Calculated properties

With HISS, we obtain for SmMn<sub>2</sub>Sn<sub>2</sub> in I4/mmm, #139 (remark: not the ground state) an electronic density of states near the Fermi level (within about 0.2 eV) of 0.296 states/eV per atom, a spin polarization near the Fermi level of -14.18 % and a largest on-site spin moment of 5.898 Bohr magnetons.
Calculations on IrCuZnGa in I-4m2 with v2-sregTM yield an electronic density of states near the Fermi level (within about 0.2 eV) of 0.308 states/eV per atom and a mean magnitude of the group velocity on the Fermi surface of 7.272 10⁵ m/s.
With DFT-PBEsol, we obtain for TaRuCoCu in Pmmm, #47 an electronic density of states near the Fermi level (within about 0.2 eV) of 0.797 states/eV per atom, a mean magnitude of the group velocity on the Fermi surface of 2.498 10⁵ m/s, a spin polarization near the Fermi level of -52.00 %, a Hill shear modulus of 110.9 GPa, a Hill-averaged Young's modulus of 290.0 GPa and a largest on-site spin moment of 0.525 Bohr magnetons.
Calculations on Y<sub>3</sub>Zn<sub>2</sub>Ga in P-3m1, #164 (+2.4% biaxial strain in (0001), no Poisson relaxation) with rMS-RPBEl yield an electronic density of states near the Fermi level (within about 0.2 eV) of 0.816 states/eV per atom.
Calculations on Nb<sub>2</sub>TaMo in Fm-3m, #225 with BLYP yield an electronic density of states near the Fermi level (within about 0.2 eV) of 1.184 states/eV per atom and a mean magnitude of the group velocity on the Fermi surface of 5.509 10⁵ m/s.
With DFT-r2SCAN, we obtain for Ti<sub>3</sub>Nb<sub>3</sub>Ge<sub>2</sub>Si in P-62m, #189 an electronic density of states near the Fermi level (within about 0.2 eV) of 0.726 states/eV per atom.
Calculations on Ba<sub>2</sub>MgAgAl<sub>4</sub> in C2/m, #12 (uniaxial strain ∥ [010]: +0.8%) with DFT-HSE06 yield an electronic density of states near the Fermi level (within about 0.2 eV) of 0.496 states/eV per atom, a total energy per atom referenced to zero strain of 0.330 meV/atom and a uniaxial normal stress (compression negative) of 0.467 GPa.
With DFT-PBEsol, we obtain for HfTa4C3N in Cm (-0.5% uniaxial strain along [100]) an electronic density of states near the Fermi level (within about 0.2 eV) of 0.426 states/eV per atom, a total energy per atom referenced to zero strain of 0.397 meV/atom and a uniaxial normal stress (compression negative) of -2.013 GPa.
With rVV10, we obtain for Sn<sub>3</sub>Si in I-42d, #122 an electronic density of states near the Fermi level (within about 0.2 eV) of 0.505 states/eV per atom.
Calculations on SnNS3 in R-3 (-3.6% uniaxial strain along [11-20]) with vdW-DF-cx yield an electronic density of states near the Fermi level (within about 0.2 eV) of 0.230 states/eV per atom.
Calculations on Sr<sub>3</sub>Zn<sub>4</sub>Si<sub>2</sub> in C2/m, #12 (external pressure of 3 GPa) with DFT-PBEsol yield an electronic density of states near the Fermi level (within about 0.2 eV) of 0.412 states/eV per atom.
Calculations on ZnPd<sub>2</sub>Ag in Fm-3m, #225 (cell parameters taken from MgPd<sub>2</sub>Ag) with LDA (VWN) yield an electronic density of states near the Fermi level (within about 0.2 eV) of 0.222 states/eV per atom and a mean magnitude of the group velocity on the Fermi surface of 8.425 10⁵ m/s.